With r2SCAN, we obtain for silicon carbide (P63/mmc) a density of states within about 0.2 eV of the Fermi level of 0.090 states/eV per atom. With r2SCAN, we obtain for a (11-20)-oriented surface of Ti4HgPbC2 (P-6m2) (4.7 Å thick layer) a density of states within about 0.2 eV of the Fermi level of 0.626 states/eV per atom. With PBE, we obtain for the (110) surface of Mg2PdZn (P4/mmm) (9.1 Å film) a density of states within about 0.2 eV of the Fermi level of 0.396 states/eV per atom. Calculations on Hf5Zr (P-6m2) with r2SCAN yield a density of states within about 0.2 eV of the Fermi level of 0.667 states/eV per atom. With revPBE, we obtain for the (100) surface of WGeSi (I4mm) (9.9 Å film) a density of states within about 0.2 eV of the Fermi level of 0.567 states/eV per atom. With PBE, we obtain for a (111)-oriented slab of elemental silver (approximately 10 Å thick, with Au on the outermost Ag sites) (remark: doubtful) a density of states within about 0.2 eV of the Fermi level of 0.290 states/eV per atom. With PBEsol, we obtain for a (111)-oriented surface of L12 PdAu3 (9.3 Å thick layer) (remark: doubtful) a density of states within about 0.2 eV of the Fermi level of 0.400 states/eV per atom. With PBE, we obtain for a (111) film of K (about 12 Å thick) (remark: doubtful) a density of states within about 0.2 eV of the Fermi level of 0.878 states/eV per atom. Calculations on a (100)-oriented surface of Ta3B2 (P4/mbm) (6.2 Å thick layer) with PBE yield a density of states within about 0.2 eV of the Fermi level of 0.807 states/eV per atom. With PBEsol, we obtain for Pd2Ni3 (C2/m) a density of states within about 0.2 eV of the Fermi level of 1.686 states/eV per atom, a spin polarisation near the Fermi level of -81.38 % and a largest spin moment on one atom of 0.771 μB. Calculations on the (010) surface of Mg3NiC4 (Immm) (10.8 Å film) with r2SCAN yield a density of states within about 0.2 eV of the Fermi level of 0.290 states/eV per atom. With BLYP, we obtain for rock-salt titanium mononitride a density of states within about 0.2 eV of the Fermi level of 0.439 states/eV per atom and a mean Fermi velocity of 6.780 10⁵ m/s. Calculations on a (110)-oriented surface of CsCl-type ScCu (9.2 Å thick layer) with optB86b-vdW yield a density of states within about 0.2 eV of the Fermi level of 0.995 states/eV per atom. Calculations on a (110)-oriented surface of ZrHfN2 (P4/mmm) (9.1 Å thick layer) with r2SCAN yield a density of states within about 0.2 eV of the Fermi level of 0.408 states/eV per atom. Calculations on a (110)-oriented surface of HfTiN2 (P4/mmm) (6.6 Å thick layer) with LDA yield a density of states within about 0.2 eV of the Fermi level of 0.420 states/eV per atom. Calculations on Ti3Pb (P63/mmc) with PBE yield a density of states within about 0.2 eV of the Fermi level of 1.116 states/eV per atom. With LDA, we obtain for a (010)-oriented surface of Zr2SiGe (P21/m) (7.7 Å thick layer) a density of states within about 0.2 eV of the Fermi level of 0.532 states/eV per atom. With PBE, we obtain for PdCo2Si6 (P-3m1) a density of states within about 0.2 eV of the Fermi level of 0.261 states/eV per atom. Calculations on a (111)-oriented surface of palladium (Fm-3m) (11.4 Å thick layer) with PBE yield a density of states within about 0.2 eV of the Fermi level of 2.335 states/eV per atom. Calculations on a (100)-oriented surface of TiNiGe2 (Pmn21) (9.7 Å thick layer) with r2SCAN yield a density of states within about 0.2 eV of the Fermi level of 0.522 states/eV per atom. With r2SCAN, we obtain for a (010)-oriented surface of lautite (CuAsS) (Pnma) (3.8 Å thick layer) a density of states within about 0.2 eV of the Fermi level of 0.152 states/eV per atom. Calculations on the (010) surface of HfTaNbC3 (Imm2) (9.0 Å film) with PBEsol yield a density of states within about 0.2 eV of the Fermi level of 0.226 states/eV per atom. Calculations on a (010)-oriented surface of WMo (Cmmm) (9.0 Å thick layer) with r2SCAN (remark: doubtful) yield a density of states within about 0.2 eV of the Fermi level of 0.855 states/eV per atom. With PBE, we obtain for a (110)-oriented surface of Hf2Ta3C5 (I4/mmm) (9.1 Å thick layer) a density of states within about 0.2 eV of the Fermi level of 0.238 states/eV per atom. Calculations on a (11-20)-oriented surface of PdAuAl4 (R-3m) (4.2 Å thick layer) with PBE yield a density of states within about 0.2 eV of the Fermi level of 0.626 states/eV per atom. Calculations on a (010)-oriented surface of lead chromate (Cmmm) (6.7 Å thick layer) with PBEsol yield a density of states within about 0.2 eV of the Fermi level of 0.422 states/eV per atom, a spin polarisation near the Fermi level of 79.17 % and a largest spin moment on one atom of 1.541 μB. Calculations on a (110)-oriented surface of rock-salt chromium mononitride (4.3 Å thick layer) with WC (remark: not the ground state) yield a density of states within about 0.2 eV of the Fermi level of 0.735 states/eV per atom, a spin polarisation near the Fermi level of 55.73 % and a largest spin moment on one atom of 2.464 μB. With PBEsol, we obtain for PtPdSi2 (Pmc21) a density of states within about 0.2 eV of the Fermi level of 0.251 states/eV per atom. With PBE, we obtain for L12 Co3Al a density of states within about 0.2 eV of the Fermi level of 1.554 states/eV per atom, a mean Fermi velocity of 1.607 10⁵ m/s, a spin polarisation near the Fermi level of -78.75 % and a largest spin moment on one atom of 1.306 μB. Calculations on the (010) surface of Ti2AlSi3 (Amm2) (5.4 Å film) with PBEsol yield a density of states within about 0.2 eV of the Fermi level of 1.010 states/eV per atom. With PBEsol, we obtain for a (100)-oriented surface of SrSnP (P4/nmm) (6.5 Å thick layer) a density of states within about 0.2 eV of the Fermi level of 0.253 states/eV per atom. Calculations on a nanosheet of 1T-vanadium disulfide (P-3m1) (1 monolayer) with r²SCAN+D3(BJ) yield a density of states within about 0.2 eV of the Fermi level of 0.760 states/eV per atom.